First-principles data

Calculations on AsKMg in P4/nmm, tetragonal with DFT (r2SCAN) yield a mass per unit volume of 2.86 g cm⁻³, a ΔE vs. competing phases of -123 meV/atom and a cohesive energy (E_coh) of 2.66 eV atom⁻¹. With DFT (r2SCAN), we obtain for CoFe5Ga2 in Pbam, orthorhombic a mass per unit volume of 8.21 g cm⁻³, a ΔE vs. competing phases of 24 meV/atom, a cohesive energy (E_coh) of 4.35 eV atom⁻¹ and a total DOS at the Fermi energy of 0.37 per eV per atom.